crystal; space group; case; theory; remark; result
Hf0.5Zr0.5O2 (orthorhombic) between two W(001) contacts; -; "Hf atom (bonded to 5 O at 2.10 to 2.23 Å, 1 F at 2.17 Å and 1 W at 3.74 Å; bonded to the added F; 2.6 Å into the orthorhombic Hf0.5Zr0.5O2 from the electrode's outer plane that the polarization points towards) at F on O's site (2.1 Å into the orthorhombic Hf0.5Zr0.5O2 from the electrode's outer plane that the polarization points towards) in a stack"; PBEsol ΔSCF on r²SCAN geometries; "atoms' shifts narrowly missed their lab check; one small model of the interface; without the defect, a final state screened by an electron from the metal, up to 1 eV under the poorly screened one; a final state screened by an electron from the metal, up to 1 eV under the poorly screened one; the frozen core made Hf's shifts 21% too large in test molecules"; "core-level Hf 4f binding-energy shift (relative to the same atom without the defect) 0.13 eV; initial-state part of the Hf 4f shift (relative to the same atom without the defect) 0.30 eV; final-state (screening) part of the Hf 4f shift (relative to the same atom without the defect) -0.17 eV"
beta-N4Si3; P63/m; vacancy–Hf defect pair (V_N–Hf_Si), charge -3, on the N site with 3 Si at 1.73 to 1.74 Å, atom: Hf with 3 N at 2.05 to 2.09 Å and 2 Si at 2.57 Å, part of the defect; PBEsol ΔSCF on r²SCAN geometries; "such values missed their lab check, which had only other elements; the frozen core may make Hf's shifts 10 to 20% too large"; core-level Hf 4f binding-energy shift (relative to Hf on Si's site at charge 0) -3.38 eV
A-type La2O3; -; Y–Hf defect pair (Y_La–Hf_La), charge +1, on the O site with 4 La at 2.37 to 2.45 Å, atom: Hf with 6 O at 2.10 to 2.17 Å, part of the defect; r²SCAN ΔSCF; "such values missed their lab check, which had only other elements; the frozen core may make Hf's shifts 10 to 20% too large"; "core-level Hf 4f binding-energy shift (relative to Hf on La's site at charge +1) -0.03 eV; initial-state part of the Hf 4f shift (relative to Hf on La's site at charge +1) -0.04 eV; final-state (screening) part of the Hf 4f shift (relative to Hf on La's site at charge +1) 0.01 eV"
HfO2/SiO2/Si(001); -; "Hf atom (bonded to 6 O at 1.92 to 2.24 Å; 2.4 Å from the defect's centre; 2.3 Å into the amorphous HfO2 from the SiO2/HfO2 interface nearest the channel's upper face) at an O vacancy (charge +2; 1.1 Å into the amorphous HfO2 from the SiO2/HfO2 interface nearest the channel's upper face) in a stack"; r²SCAN ΔSCF on HSE06 geometries; "atoms' shifts narrowly missed their lab check; one small model of the interface; includes a wider rearrangement of the stack; a final state kept from drawing electrons into an empty level; the frozen core made Hf's shifts 21% too large in test molecules"; core-level Hf 4f binding-energy shift (relative to the mean line inside the amorphous HfO2 without the defect) 0.25 eV
monoclinic HfO2(010) between Mo(110) electrodes with 5.6 more O per nm²; -; "Hf atom (bonded to 7 O at 1.98 to 2.31 Å; bonded to the added O; 2.7 Å into the monoclinic HfO2(010) from the electrode's outer plane) at interstitial O (1.5 Å outside the electrode's outer plane) in a stack"; LAK ΔSCF on r²SCAN geometries; "atoms' shifts narrowly missed their lab check; one small model of the interface; the shift's zero is unsure by a few tenths of an eV; the frozen core made Hf's shifts 21% too large in test molecules"; core-level Hf 4f binding-energy shift (relative to the mean line 3 to 5.5 Å from the metal in the monoclinic HfO2(010) without the defect) -0.70 eV
amorphous HfO2 on amorphous In3GaZn2O8; -; "Hf atom (bonded to 7 O at 2.05 to 2.63 Å; 3.5 Å from the defect's centre; 2.4 Å into the amorphous HfO2 from the interface) at an O vacancy (charge +2; 0.4 Å into the amorphous HfO2 from the interface) in a stack"; PBEsol ΔSCF on HSE06 geometries; "atoms' shifts narrowly missed their lab check; one small model of the interface; includes a wider rearrangement of the stack; atoms move off their sites; the frozen core made Hf's shifts 21% too large in test molecules"; "core-level Hf 4f binding-energy shift (relative to the same atom without the defect) 0.43 eV; initial-state part of the Hf 4f shift (relative to the same atom without the defect) 0.47 eV; final-state (screening) part of the Hf 4f shift (relative to the same atom without the defect) -0.04 eV"
amorphous Hf0.5Zr0.5O2 on amorphous SiO2; -; "Hf atom (bonded to 6 O at 1.96 to 2.62 Å; 4.6 Å from the defect's centre; 1.7 Å into the amorphous Hf0.5Zr0.5O2 from the interface) at interstitial H (charge +1; 1.7 Å into the amorphous SiO2 from the interface) in a stack"; HSE06 ΔSCF; "atoms' shifts narrowly missed their lab check; one small model of the interface; the frozen core made Hf's shifts 21% too large in test molecules"; core-level Hf 4f binding-energy shift (relative to the same atom without the defect) 0.32 eV
TiN(001)/m-HfO2(010)/TiN(001) (+3.7 O/nm²); -; "Hf atom (bonded to 6 O at 1.99 to 2.27 Å; 3.4 Å from the defect's centre; 3.5 Å into the monoclinic HfO2(010) from the electrode's outer plane) at La on Hf's site (2.8 Å into the monoclinic HfO2(010) from the electrode's outer plane) in a stack"; r²SCAN ΔSCF; "atoms' shifts narrowly missed their lab check; one small model of the interface; the frozen core made Hf's shifts 21% too large in test molecules"; core-level Hf 4f binding-energy shift (relative to the same atom without the defect) -0.32 eV
amorphous HfO2/amorphous InGaZnO4 heterostructure; -; "Hf atom (bonded to 6 O at 1.98 to 2.34 Å; 2.3 Å from the defect's centre; 0.8 Å into the amorphous HfO2 from the interface) at an O vacancy (charge 0; 1.9 Å into the amorphous HfO2 from the interface) in a stack"; PBEsol ΔSCF on HSE06 geometries; "atoms' shifts narrowly missed their lab check; one small model of the interface; includes a wider rearrangement of the stack; atoms move off their sites; the carrier is trapped on other atoms nearby; the frozen core made Hf's shifts 21% too large in test molecules"; "core-level Hf 4f binding-energy shift (relative to the mean line inside the amorphous HfO2 without the defect) -0.39 eV; initial-state part of the Hf 4f shift (relative to the mean line inside the amorphous HfO2 without the defect) -0.39 eV; final-state (screening) part of the Hf 4f shift (relative to the mean line inside the amorphous HfO2 without the defect) 0.00 eV"
1L WSe2 covered by amorphous HfO2; -; "Hf atom (bonded to 4 O at 1.94 to 2.16 Å, 1 H at 2.17 Å and 1 Se at 3.26 Å; bonded to the added H; 1.5 Å into the amorphous HfO2 from the interface) at an O vacancy with added H (charge +1; 1.9 Å into the amorphous HfO2 from the interface) in a stack"; HSE06 ΔSCF on HSE06+D3(BJ) geometries; "atoms' shifts narrowly missed their lab check; one small model of the interface; the frozen core made Hf's shifts 21% too large in test molecules"; core-level Hf 4f binding-energy shift (relative to the same atom without the defect) 0.35 eV
amorphous HfO2 on amorphous InGa3Zn2O8; -; "Hf atom (bonded to 5 O at 2.01 to 2.28 Å and 1 Hf at 3.26 Å; 2.1 Å from the defect's centre; 2.5 Å into the amorphous HfO2 from the interface) at an O vacancy (charge 0; 1.1 Å into the amorphous HfO2 from the interface) in a stack"; r²SCAN ΔSCF on HSE06 geometries; "atoms' shifts narrowly missed their lab check; one small model of the interface; the frozen core made Hf's shifts 21% too large in test molecules"; core-level Hf 4f binding-energy shift (relative to the same atom without the defect) -0.83 eV
monoclinic HfO2(001) film with TaN(001) top and bottom electrodes; -; "Hf atom (bonded to 5 O at 1.98 to 2.68 Å and 1 N at 2.10 Å; 2.6 Å from the defect's centre; 2.5 Å into the monoclinic HfO2(001) from the electrode's outer plane) at an O vacancy (1.9 Å into the monoclinic HfO2(001) from the electrode's outer plane) in a stack"; PBEsol ΔSCF on r²SCAN geometries; "atoms' shifts narrowly missed their lab check; one small model of the interface; the stack has a lower, rebuilt form; atoms move off their sites; without the defect, a final state screened by an electron from the metal, up to 1 eV under the poorly screened one; a final state screened by an electron from the metal, up to 1 eV under the poorly screened one; the frozen core made Hf's shifts 21% too large in test molecules"; "core-level Hf 4f binding-energy shift (relative to the same atom without the defect) -0.43 eV; initial-state part of the Hf 4f shift (relative to the same atom without the defect) -0.42 eV; final-state (screening) part of the Hf 4f shift (relative to the same atom without the defect) -0.01 eV"
wurtzite AlN; -; N–Hf defect pair (N_i–Hf_Al), charge 0, atom: Hf with 6 N at 2.03 to 2.86 Å, part of the defect; r²SCAN ΔSCF; "such values missed their lab check, which had only other elements; the frozen core may make Hf's shifts 10 to 20% too large"; "core-level Hf 4f binding-energy shift (relative to Hf on Al's site at charge +1) -1.17 eV; initial-state part of the Hf 4f shift (relative to Hf on Al's site at charge +1) -1.14 eV; final-state (screening) part of the Hf 4f shift (relative to Hf on Al's site at charge +1) -0.03 eV"
amorphous HfO2/amorphous InGaZn4O7 heterostructure; -; "Hf atom (bonded to 6 O at 1.92 to 2.41 Å; 2.5 Å from the defect's centre; 0.6 Å into the amorphous HfO2 from the interface) at an O vacancy with added NH (charge +6; 1.6 Å into the amorphous InGaZn4O7 from the interface) in a stack"; HSE06 ΔSCF; "atoms' shifts narrowly missed their lab check; one small model of the interface; includes a wider rearrangement of the stack; an unsure alignment; atoms move off their sites; the passivant doesn't stay bonded at the defect; the frozen core made Hf's shifts 21% too large in test molecules"; core-level Hf 4f binding-energy shift (relative to the same atom without the defect) 0.45 eV
amorphous HfO2/amorphous SiO2 heterostructure; -; "Hf atom (bonded to 5 O at 1.95 to 2.12 Å; 4.5 Å from the defect's centre; 1.3 Å into the amorphous HfO2 from the interface) at an O vacancy with added H (charge +3; 0.9 Å into the amorphous HfO2 from the interface) in a stack"; PBEsol ΔSCF on HSE06 geometries; "atoms' shifts narrowly missed their lab check; one small model of the interface; includes a wider rearrangement of the stack; atoms move off their sites; the passivant doesn't stay bonded at the defect; the frozen core made Hf's shifts 21% too large in test molecules"; "core-level Hf 4f binding-energy shift (relative to the same atom without the defect) 1.09 eV; initial-state part of the Hf 4f shift (relative to the same atom without the defect) 1.16 eV; final-state (screening) part of the Hf 4f shift (relative to the same atom without the defect) -0.07 eV"